First-principles data

a single Cu adatom at a B step (with a triangular microfacet), with Ru in every second site of its edge, of Cu(111) was studied in r2SCAN+rVV10 (remark: this method missed its lab check on barriers; the added element's arrangement is assumed), where its hopping activation energy on the upper side of the step, on the terrace equals 0.050 eV, its Ed for hopping along the lower side of the step edge equals 0.444 eV, its step-descent barrier by hopping, from the upper step edge equals 0.338 eV, its saddle-point energy for hopping down the step relative to the terrace-diffusion saddle point equals 0.159 eV, its exchange barrier for interlayer transport down the step, measured from the upper-edge site equals 0.008 eV and its Ehrlich–Schwoebel barrier for exchange (step-descent saddle energy minus terrace saddle energy) equals -0.171 eV.